First-principles data

Mn on Ti's site in anatase TiO2 (I41/amd) (charge +1, spin 2, about Cs symmetry, nucleus: O with 1 Mn at 1.84 Å and 2 Ti at 1.95 to 1.99 Å, 1.84 Å from the atom with the most spin) was studied in r²SCAN on HSE06 geometries (remark: a lower, rearranged state exists; a state with opposed spins is lower; the ground state is unsure), where its ¹⁷O nuclear quadrupole coupling e²Qq/h equals -3.81 MHz and its Voronoi spin population of the atom equals 0.036 electrons. Within r²SCAN on HSE06 geometries, Ge on Y's site next to Hf on Y's site in cubic Y2O3 (Ia-3) (charge -1, spin 1/2, on the Y site with 6 O at a mean 2.28 Å and the Y site with 6 O at a mean 2.28 Å, about C1 symmetry, nucleus: O with 1 Ge at 1.95 Å and 3 Y at 2.26 to 2.37 Å, 1.95 Å from the atom with the most spin) is found to have a ¹⁷O nuclear quadrupole coupling e²Qq/h of -2.78 MHz and a Voronoi spin population of the atom of 0.055 electrons. An aluminum–tin defect pair (Al(Hf)–Sn(Hf)) in m-HfO2 (charge 0, spin 1/2, about C1 symmetry, nucleus: O with 3 Hf at 2.03 to 2.16 Å, 2.92 Å from the atom with the most spin) was studied in r²SCAN on HSE06 geometries (remark: a lower, rearranged state exists), where its ¹⁷O nuclear quadrupole coupling e²Qq/h equals -1.06 MHz and its Voronoi spin population of the atom equals 0.035 electrons. A hafnium–oxygen defect pair (Hf(Al)–O(i)) in α-Al2O3 (charge +2, spin 1/2, about C1 symmetry, nucleus: O with 4 Al at 1.88 to 2.08 Å and 1 O at 2.16 Å, 2.16 Å from the atom with the most spin) was studied in r²SCAN on HSE06 geometries, where its ¹⁷O nuclear quadrupole coupling e²Qq/h equals -1.75 MHz and its Voronoi spin population of the atom equals 0.245 electrons. Within DD-PBE0 on HSE06 geometries, an antimony–vacancy defect pair (Sb(Ge)–V(Ge)) in rutile GeO2 (charge -2, spin 1/2, about C1 symmetry, nucleus: O with 2 Ge at 1.77 to 1.78 Å, 2.94 Å from the atom with the most spin) (remark: the sign means little, as η is near 1) is found to have a ¹⁷O nuclear quadrupole coupling e²Qq/h of -6.97 MHz. Within r²SCAN on HSE06 geometries, Al on Mg's site next to Ti on Mg's site in MgO (Fm-3m) (charge +1, spin 1, about C2v symmetry, nucleus: O with 5 Mg at 2.05 to 2.11 Å and 1 Ti at 2.17 Å, 2.17 Å from the atom with the most spin, mean of 2 alike) is found to have a ¹⁷O nuclear quadrupole coupling e²Qq/h of 0.30 MHz and a Voronoi spin population of the atom of 0.050 electrons. Zinc replacing hafnium in ordered Hf0.5Zr0.5O2 (Pc, #7) (polar orthorhombic phase, Hf and Zr in alternate (001) planes, charge -1, spin 1/2, about C1 symmetry, nucleus: O with 1 Hf at 2.00 Å, 1 Zr at 2.09 Å and 1 Zn at 2.16 Å, 2.68 Å from the atom with the most spin) was studied in PBEsol on HSE06 geometries (remark: this charge is never the stable one; the sign means little, as η is near 1), where its ¹⁷O nuclear quadrupole coupling e²Qq/h equals -1.43 MHz. Be on Si's site next to interstitial O in 4H-SiC (P63mc) (4H polytype, charge -1, spin 1/2, on the quasi-cubic site of Si, about Cs symmetry, nucleus: O with 1 C at 1.36 Å, 1 Si at 1.67 Å and 1 Be at 1.78 Å, part of the defect, 1.36 Å from the atom with the most spin) was studied in r²SCAN on HSE06 geometries, where its ¹⁷O nuclear quadrupole coupling e²Qq/h equals 8.21 MHz and its Voronoi spin population of the atom equals 0.084 electrons. Within r²SCAN on HSE06 geometries, a gallium–niobium defect pair (Ga(Zr)–Nb(Zr)) in monoclinic ZrO2 (P21/c, #14) (charge -1, spin 1/2, about C1 symmetry, nucleus: O with 1 Nb at 1.99 Å, 1 Zr at 2.03 Å and 1 Ga at 2.09 Å, 1.99 Å from the atom with the most spin) is found to have a ¹⁷O nuclear quadrupole coupling e²Qq/h of 0.99 MHz and a Voronoi spin population of the atom of 0.020 electrons. Within r²SCAN on HSE06 geometries, phosphorus replacing silicon in zircon-type ZrSiO4 (charge -2, spin 1/2, about C1 symmetry, nucleus: O with 1 P at 1.83 Å and 2 Zr at 2.04 to 2.09 Å, 1.83 Å from the atom with the most spin) (remark: this charge is never the stable one; the sign means little, as η is near 1) is found to have a ¹⁷O nuclear quadrupole coupling e²Qq/h of -2.92 MHz. An aluminum–copper defect pair (Al(Zn)–Cu(Zn)) in ZnO (charge +1, spin 1/2, about Cs symmetry, nucleus: O with 4 Zn at 1.97 to 1.98 Å, 4.98 Å from the atom with the most spin) was studied in r²SCAN on HSE06 geometries, where its ¹⁷O nuclear quadrupole coupling e²Qq/h equals -0.37 MHz and its Voronoi spin population of the atom equals 0.006 electrons. Within r²SCAN on HSE06 geometries, an iron–hydrogen defect pair (Fe(Ga)–H(i)) in β-Ga2O3 (charge 0, spin 2, on the Ga site with 6 O at a mean 2.00 Å, about C1 symmetry, nucleus: O with 2 Ga at 1.81 to 1.82 Å and 1 Fe at 1.99 Å, 1.99 Å from the atom with the most spin) is found to have a ¹⁷O nuclear quadrupole coupling e²Qq/h of 5.81 MHz and a Voronoi spin population of the atom of 0.073 electrons.